Calculations on the gas-phase protolysis TaCl2F3 + HCl → TaCl3F2 + HF with ωB97X-D3(BJ) yield a Δ‡S at 298 K and 1 bar (singlet PES, referenced to separated reactants) of -151.3 J/(mol K) and a ZPE(TS) − ΣZPE(isolated reactants) for the singlet path of 1.0 kJ mol⁻¹. With ωB97X-D3(BJ), we obtain for the gas-phase addition W((CH3)3CN)2(N(CH3)2)2 + H2O → W((CH3)3CNH)((CH3)3CN)(N(CH3)2)2(OH) a Δ‡S at 298 K and 1 bar (singlet PES, referenced to separated reactants) of -181.5 J/(mol K) and a ZPE(TS) − ΣZPE(isolated reactants) for the singlet path of 3.0 kJ mol⁻¹. Calculations on the gas-phase reaction AlH2(Me-amd) → AlH + HMe-amd (HMe-amd: N,N'-dimethylacetamidine, Me-amd: N,N'-dimethylacetamidinate) with PBE0-D3(BJ) (remark: the same calculation in ωB97M-V missed its lab check on main-group barriers; the saddle lies below the separated products; a bond opens before this saddle, over an unknown barrier) yield an entropy change on activation at 298 K and 1 bar, one step of 1 J/(mol K). With ωB97X-D3(BJ), we obtain for the gas-phase protolysis Hf(N(CH3)2)3Cp + N2H4 → Hf(N(CH3)2)2(NH2NH)Cp + HN(CH3)2 a Δ‡S at 298 K and 1 bar (singlet PES, referenced to separated reactants) of -215.9 J/(mol K) and a ZPE(TS) − ΣZPE(isolated reactants) for the singlet path of 1.3 kJ mol⁻¹. With ωB97X-D3(BJ), we obtain for the gas-phase protolysis NbCl5 + PH3 → Nb(PH2)Cl4 + HCl a Δ‡S at 298 K and 1 bar (singlet PES, referenced to separated reactants) of -148.3 J/(mol K) and a ZPE(TS) − ΣZPE(isolated reactants) for the singlet path of -1.5 kJ mol⁻¹. With ωB97X-D3(BJ), we obtain for the gas-phase ligand exchange Ti(CH3)Cl3 + SiH2I2 → Ti(CH3)Cl2I + SiH2ClI a Δ‡S at 298 K and 1 bar (singlet PES, referenced to separated reactants) of -179.7 J/(mol K) and a ZPE(TS) − ΣZPE(isolated reactants) for the singlet path of 3.9 kJ mol⁻¹. With ωB97X-D3(BJ), we obtain for the gas-phase reaction MoCp2 + Si(OH)(CH3)(OSiH3)2 → MoH(OSi(CH3)(OSiH3)2)Cp2 (second reactant: a molecular model of a silanol beside a methyl; surface modeled: a low-k organosilicate) a Δ‡S at 298 K and 1 bar (singlet PES, referenced to separated reactants) of -226.1 J/(mol K) and a ZPE(TS) − ΣZPE(isolated reactants) for the singlet path of 0.9 kJ mol⁻¹. With ωB97X-D3(BJ), we obtain for the gas-phase reaction Ni(allyl)Cp + SiH(CH3)3 → NiHCp + Si(CH2CHCH2)(CH3)3 a Δ‡S at 298 K and 1 bar (singlet PES, referenced to separated reactants) of -177.7 J/(mol K) and a ZPE(TS) − ΣZPE(isolated reactants) for the singlet path of 2.5 kJ mol⁻¹. Calculations on the gas-phase addition Mo((CH3)3CN)2Cl2 + SiH4 → MoH(SiH3NC(CH3)3)((CH3)3CN)Cl2 with ωB97X-D3(BJ) yield a Δ‡S at 298 K and 1 bar (singlet PES, referenced to separated reactants) of -169.3 J/(mol K) and a ZPE(TS) − ΣZPE(isolated reactants) for the singlet path of 11.3 kJ mol⁻¹. With ωB97X-D3(BJ), we obtain for the gas-phase abstraction channel Cu(iPr-amd) + NH2 → Cu(CH3CH(CH3)NC(CH3)NC(CH3)CH3) + NH3 (iPr-amd: N,N'-diisopropylacetamidinate) an activation entropy at 298 K and 1 bar relative to the separated reactants on the doublet surface of -162.1 J/(mol K) and a ΔZPE‡ (doublet, relative to separated reactants) of 5.5 kJ mol⁻¹. With ωB97X-D3(BJ), we obtain for the gas-phase protolysis Pt(CH3)2(cod) + CH3CH(CH3)OH → Pt(CH3CH(CH3)O)(CH3)(cod) + CH4 (cod: 1,5-cyclooctadiene) a Δ‡S at 298 K and 1 bar (singlet PES, referenced to separated reactants) of -197.2 J/(mol K) and a ZPE(TS) − ΣZPE(isolated reactants) for the singlet path of -7.0 kJ mol⁻¹. Calculations on the gas-phase protolysis Pt(CH3)2(cod) + (CH3)3CNH2 → Pt((CH3)3CNH)(CH3)(cod) + CH4 (cod: 1,5-cyclooctadiene) with ωB97X-D3(BJ) yield a Δ‡S at 298 K and 1 bar (singlet PES, referenced to separated reactants) of -194.5 J/(mol K) and a ZPE(TS) − ΣZPE(isolated reactants) for the singlet path of -7.8 kJ mol⁻¹.